First-principles data

With RPBE, we obtain for interphase-boundary diffusion of Co along coincidence-matched Cu(111)/Al-terminated α-Al$_{2}$O$_{3}$(0001) (13:4 heterointerface supercell, azimuthal angle 13.9°, misfit strain of -4.2% and -4.2% accommodated in Al$_{2}$O$_{3}$) (remark: the same calculation in r2SCAN missed its lab check; an idealized interface; the cell's two interfaces act on each other across the thin layer) an energy of the substitutional Co above the most stable state of Co there of 0.00 eV and an energy of the Co interstitial or interstitialcy above the most stable state of Co there of 0.54 eV.